DFT results

Ta2Cr3Ni (No. 166)
functional: PBEsol
calculated band gap Eg: 0.00 eV

CaTiSeO6 (No. 162)
functional: LAK
calculated band gap Eg: 0.00 eV

AlGaNb2O8 (No. 8), uniaxially strained by +0.5% along [001]
functional: HSE06
calculated band gap Eg: 5.03 eV

MgCuAgZn6 (No. 8), +1.5% (010) biaxial strain
functional: HSE06
calculated band gap Eg: 0.00 eV